Compound, Symmetry, Case, Method, Remark, Result
BaAl2GeO6, #148, -, GGA-PBEsol, -, E_form -2.7 eV/atom
U2NiHgSn2, #187, -, AM05, -, magnetization M 0.8 μ_B/atom
In2NAs, #160, -, GGA-PBEsol, doubtful, Fermi velocity averaged over the Fermi surface 3.578 10⁵ m/s
K6OSe2, P-3m1, -, MACE-MPA-0 (machine-learned potential), -, cell volume per atom 29 A^3/atom
Sr2MnReO6, #225, at 8 GPa, AM05, doubtful, average DOS within approximately ±0.2 eV of the Fermi level 0.335 states/eV per atom; spin polarisation of the electronic states near the Fermi level -7.73 %; maximum local spin moment 2.425 μB
MnFe3Pd3Ni, Pmm2, at 2 GPa, r²SCAN, -, unit-cell parameter a 2.712 Å; unit-cell edge length b 3.627 Å; c 10.79 Å; D_calc 9.393 g cm⁻³; mean nearest-neighbour distance 2.607 Å; shortest bond length from Fe to its first coordination sphere 2.561 Å
GaB2N2As, #42, -, HSE, -, computed band-gap energy 1.5 eV
Co2PtGa3, #123, -, r²SCAN, -, cell volume per atom 13 A^3/atom
Cr4Co2CAs, P-3m1, -, r²SCAN, -, E_form 0.4 eV/atom
C8O4Te2, #58, under biaxial strain of +2% in the (001) plane, vdW-DF-cx, -, computed band-gap energy 0.9 eV
Ca6W2N6O, #148, at 9 GPa, r2SCAN+rVV10, -, hole effective mass (harmonic mean over directions) 0.869 mₑ; median of the energy distribution of optical transitions 5.475 eV
Rb2LaBiS4, #10, at 1 GPa, GGA-PBEsol, -, average electron effective mass 0.39 mₑ